CrF8In2Ti(010) surface in P-1, terminated by half a layer of In, with 2 F beneath
functional: r²SCAN+U+rVV10
outward shift δz of outer In atoms with respect to mid-slab: -0.34 Å

GaS6Y3 in Cmc2_1, S interstitial (S(i))
functional: r²SCAN with HSE06 band edges
E_ZPL (hole capture, initial charge -2): 1.91 eV
reorganisation energy λ for hole capture by a centre of charge -2: 0.93 eV
peak photon energy emitted if hole capture by the -2 charge state is radiative: 0.97 eV
emission FWHM at 300 K for hole capture in charge state -2: 0.53 eV

rutile germanium dioxide in P4_2/mnm, Sb–Al complex (Sb(Ge)–Al(Ge))
functional: r²SCAN
Eb ((Al(Ge)–Sb(Ge))^{×} from Al(Ge)′ + Sb(Ge)^{•}, > 0 is attractive): 0.47 eV

CuLaSe2 in P2_1/c, neutral vacant La site (Va(La)), La-rich
functional: r²SCAN
formation enthalpy: 7.1 eV

LiBH4·H2O(001) surface in P2_1/c, O-terminated, with H beneath
functional: r²SCAN+rVV10
γ_surf: 0.2 J/m²

AlLa3S7Zn in P6_3, Al on the Zn site (Al(Zn))
functional: r²SCAN with HSE06 band edges
number of unpaired electrons in the +1 charge state: 0.00
number of unpaired electrons in the 0 charge state: 1
number of unpaired electrons in the -1 charge state: 0.00

F11NaZnZr2 in C2/m, (Na_Zn + Zn_Na) defect complex, charge: 0
functional: r²SCAN
total energy change on exchanging the positions of two nearby atoms: 0.74 eV

Ga(IO3)3 in P63, N on O's site, site 6c at 0.13 0.55 0.79
functional: HSE
E(0/-) - E_VBM: 2.17 eV
E_CBM - E(0/-): 2.74 eV

BaMg2Pt in Cmcm, (001) surface, ending in Mg over BaPt
functional: r²SCAN
γ_surf: 0.7 J/m²

HgMg3S4 in Pmn2_1, S-site F (F(S)), 2a position (0, 0.18, 0.63), optimal growth conditions for forming this defect
functional: r²SCAN with HSE06 band edges
E_form at the VBM (q = +1): -0.42 eV
E_form at the VBM (q = -1): 4.18 eV

KCu2NbSe4 in Ama2, Mg on Cu's site, site 4a at 0 0 0.26
functional: r²SCAN+rVV10 with HSE06 band edges
E(+/0) - E_VBM: 1.41 eV
E_CBM - E(+/0): 0.80 eV

ferroelectric orthorhombic hafnium oxide, H–vacancy complex (H(i)–Va(O))
functional: r²SCAN
E(-/3-) - E_VBM: 4.68 eV